Formula, Symmetry, Method, CBM effective mass [m₀]
(H3O)SO3F, Pnma, r2SCAN+rVV10, 0.57
KBaFe2Br8, P1, r2SCAN+U+rVV10, 17.00
C8H6ClNO3, P43, r2SCAN+rVV10, 3.00
Nb3SeBr4Cl3, P3m1, r2SCAN+rVV10, 3.30
LiSb₃O₄Br₂, #38, DFT-r2SCAN, 0.57
Rb₂BiSbO₄, #5, DFT-r2SCAN, 0.85
KMnTeO₆, #149, DFT-r2SCAN, 2.60
Rb3Sc3US8, R-3m, r2SCAN+rVV10, 8.60
Sr₂AgSbO₆, #14, DFT-r2SCAN, 3.10
Sc₆TeO₁₂, #148, DFT-r2SCAN, 2.50
Ba₈SrB₆N₁₂, #221, DFT-r2SCAN, 0.48
C₁₅H₂₄CrN₃, #146, r2SCAN+rVV10, 21.00
C₆H₅O₂N, #2, r2SCAN+rVV10, 3.90
Ta₆O₁₃(TeO₃)₂, #176, r2SCAN+rVV10, 2.20
Cs2YNpSe4, P2/m, r2SCAN+rVV10, 0.51
La₂SnSe₄, #12, r2SCAN+rVV10, 0.66
Rb₂K₂OCl₂, #139, r2SCAN+rVV10, 0.47
KLiNbBr₆, #15, r2SCAN+rVV10, 6.30
CsMgAsCl₆, #149, r2SCAN+rVV10, 2.50
KCu2InCl6, R-3, r2SCAN+rVV10, 0.58
K₃Li₂AuF₉, #12, DFT-r2SCAN, 4.80
Ca2CoZrO6, P21/c, r2SCAN+U, 0.82
CsPuBr5, P-1, r2SCAN+rVV10, 22.00
Ta₂Co₂GaSb, #122, DFT-r2SCAN, 1.40
Cs₂Ga₆Ge₃S₁₄, #164, r2SCAN+rVV10, 0.50
Na3RhH4, Cmcm, DFT-r2SCAN, 0.37
TbHoN₂, #166, DFT-r2SCAN, 0.18
Al₈Ta₆O₂₇F, #1, DFT-r2SCAN, 10.00
CaP₇, #14, DFT-r2SCAN, 0.72
C₁₈H₁₀Cl₂N₂O, #2, r2SCAN+rVV10, 7.50
KHS₃, #4, DFT-r2SCAN, 1.90
SrAu₂Br₈, #97, r2SCAN+rVV10, 0.56